Calculated properties

Task: estimate the DFT-HSE06 result for Pt₁₀RhIr [I4/mmm] (-1.5% biaxial strain in the (001) plane).
Answer: cell volume per atom 14.7 A^3/atom

Task: estimate the DFT-PBEsol result for Pt4AlGe3 [Pm].
Answer: enthalpy of formation -0.64 eV/atom

Task: estimate the MS1 result for In₂PtMg₆ [P6̄2m].
Answer: enthalpy of formation -0.35 eV/atom

Task: estimate the SevenNet-l3i5 (machine-learned potential) result for NbTaZr₂O₈F₂ [P2].
Answer: Hill shear modulus 56.78 GPa, E_VRH 149.7 GPa, highest phonon frequency at q = 0 for the cell used in the calculation 855.3 cm⁻¹, formation energy referenced to the P2221 phases of ZrNbO₄F and ZrTaO₄F 0.494 meV per atom, Poisson's ratio (Voigt–Reuss–Hill average) 0.318 and longitudinal sound velocity vl (polycrystalline) 6.319 km s⁻¹

Q: What does PET-MAD-S 1.6 (machine-learned potential) give for SiGe [R3̄m]?
A: The cell volume per atom is 21.4 A^3/atom.

Q: What does DFT-PBEsol give for Sn₇C [Pmm2]?
A: The enthalpy of formation is 0.36 eV/atom.

Task: estimate the DFT-r2SCAN result for Ti₂NbTaC₃ [R3m] (on the lattice of TaNbW2C3).
Answer: density of states within about 0.2 eV of the Fermi energy 0.470 states/eV per atom

Task: estimate the HSE06+D3 result for Se₅S₃ [P1].
Answer: cell volume per atom 30.4 A^3/atom